Calculated properties

With ωB97M-V//ωB97X-D3(BJ), we obtain for the gas-phase dissociation InMe2(nPr)⁻ → InMe(nPr)⁻ + CH3 (remark: not checked against measurements) a dissociation energy at 0 K of 1.74 eV.
Calculations on the gas-phase dissociation mmp⁺ (rearranged) → CH3OCH2C(O)CH3⁺ + CH3 (parent molecule: 1-methoxy-2-methyl-2-propoxyl radical) with ωB97M-V//ωB97X-D3(BJ) (remark: not checked against measurements) yield a dissociation energy at 0 K of 3.72 eV.
Calculations on the unimolecular decomposition of the free IrO cation to O + Ir⁺ with ωB97M-V//ωB97X-D3(BJ) (remark: not checked against measurements; a ground state's spin is unsure) yield a dissociation energy at 0 K of 4.04 eV.
Calculations on the gas-phase dissociation SeH(SiMe3)⁻ (in loosely held pieces) → Se(SiMe3) + H⁻ with ωB97M-V//ωB97X-D3(BJ) (remark: not checked against measurements; the ion is at best metastable) yield a dissociation energy at 0 K of 1.88 eV.